Simulation summary

Calculations on a Zn atom (neighbours O at 1.97, 1.99, 2.01, 2.09 and 2.30 Å; nearest metal Ga at 2.95 Å; 2.18 Å from the defect) at interstitial H (charge +1; as a hydroxyl; nearest metals Zn at 2.2 Å, Zn at 2.4 Å, Zn at 2.7 Å, In at 2.7 Å and In at 2.9 Å) in non-crystalline InGaZnO₄ with DFT (r2SCAN) (remark: such values missed their lab check; a learned potential made the glass) yield a ⁶⁷Zn quadrupole coupling constant (C_Q) of 20.3 MHz and an asymmetry parameter of the nuclear quadrupole interaction of 0.36.